We ran DFT-PBEsol on Ga4 S1 Se4 Te1 (space group Imm2) (m/n superlattice, m = 1, n = 1) and found that its lowest photon energy hν with α ≥ 10 μm⁻¹ is 2.566 eV, its R(589 nm) is 26.64 %, its RI at 589 nm is 3.129, its extinction coefficient at 589 nm is 0.110, its RI at 193 nm is 1.708 and its extinction coefficient at 193 nm is 2.080.